DFT results

Within ωB97M-V//r²SCAN+rVV10, the reaction O-H* + Ru(EtCp)(dmpd) → O-Ru(EtCp)* + Hdmpd (Ru(EtCp)(dmpd) = (2,4-dimethylpentadienyl)(ethylcyclopentadienyl)ruthenium) at a full inhibitor layer of trimethoxy(propyl)silane (bound by Si(nPr)(OMe)3 + H* → SiC5H13O2* + CH4O; 2.8 per nm²), less one molecule per cell, on a-SiO2 (4.1 OH/nm²) (1.45 nm² supercell) (remark: not checked against measurements; one patch of a glass that a learned potential made; the slab has a lower form) is found to have a TS energy relative to separated reactants of 0.16 eV, an activation barrier relative to the adsorbed state of 1.22 eV, a transition-state destabilization by the inhibitor (positive if raised), inhibited minus uninhibited surface at their respective best sites of 0.62 eV, a final-state energy with products adsorbed, relative to reactants at infinite separation of -0.11 eV and a net reaction energy with reactants and products at infinite separation of 1.19 eV.
Within ωB97M-V//r²SCAN+rVV10, the etch reaction 1/2 In2O3(s) + 3 HCl(g) + TMEDA(g) → InCl3(TMEDA)(g) + 1.5 H2O(g) (TMEDA = tetramethylethylenediamine) of bulk solid In2O3 [Ia-3] (remark: only r2SCAN+rVV10 has a lab check's verdict; the last uptake includes an O atom's return to its site) is found to have an energy of the overall reaction per atom removed of -2.15 eV.
An In atom (with a share of the trapped electrons; neighbours O at 2.14, 2.19, 2.25, 2.32 and 2.40 Å; nearest metal Zn at 2.73 Å; 2.82 Å from the defect) at interstitial H (charge -1; as a hydroxyl; nearest metals Zn at 2.4 Å, Zn at 2.6 Å, In at 2.8 Å, In at 2.8 Å and In at 2.9 Å) in amorphous InGaZnO4 was studied in r2SCAN (remark: such values missed their lab check, which had only other elements; a learned potential made the glass; it may ionize in a larger cell; metals trap two of the electrons, and in HSE06 such forms are almost never as stable as charge +1), where its indium-115 quadrupolar coupling C_Q equals 257 MHz and its quadrupolar asymmetry parameter η_Q equals 0.82.
a vacant O site near the interface of SiO2 on 4H-SiC (0001) and (000-1) (a-SiO2, 3.4 Å from interface 1 with the Si-terminated (0001) face of 4H-SiC, 2-Si-bonded site) was studied in HISS (remark: one site in one model; shallow levels aren't counted), where its stable charge state at the VBM of 4H-SiC equals 2 e and its defect charge state with the Fermi level at the conduction band edge of 4H-SiC equals 0.00 e.
Within r2SCAN, LaIrGe [I41md] (r2SCAN structure) is found to have an average carrier speed at the Fermi level of 3.92 ×10⁵ m/s.
(cyclopentadienyl)tris(dimethylamido)hafnium adsorbed on a full inhibitor layer of 2,2,6,6-tetramethyl-3,5-heptanedione (enol) (bound by Hthd + NH2* → C11H19O2* + NH3; 1.7 per nm²) on NH2/NH-terminated amorphous Si3N4 (4.3 NH2/nm², 4.3 NH/nm²) (1.16 nm² slab cell, gas phase at 10 Pa) was studied in transition-state theory on rev-vdW-DF2//r²SCAN+rVV10 (remark: not checked against measurements; one patch of a glass that a learned potential made; the slab has a lower form; with estimated vibrations), where its log10 of the equilibrium fractional coverage by the intact molecule at 250 °C, ignoring reactions equals -9.6.
An O atom (bonded to 3 In and 1 Ga; to 4 In and 1 Ga without the defect; 3.21 Å from the defect) at an O vacancy holding two H (charge 0; as two H on metals; the missing O was bonded to 4 In; nearest metals In at 2.1 Å, In at 2.2 Å, In at 2.6 Å, In at 2.6 Å and In at 3.5 Å) in amorphous In-Ga oxide (In:Ga = 2:1) was studied in HSE06 on r²SCAN geometries (remark: such values missed their lab check; a learned potential made the glass), where its C_Q(¹⁷O) equals 2.05 MHz.
Si-Si bond cleavage in SiH(OH)2-SiH3 (a cluster model of silicon) by HF in aqueous solution (extra explicit waters: 3, etchant: 1 M, mechanism: associative, path: alternative to the lowest found) was studied in PBE0-D3(BJ)/SMD//B3LYP-D4 (remark: this method missed its lab check), where its ΔG‡ at 25 °C (maximum rise in G from the reactants or any prior minimum) equals 76.9 kJ/mol.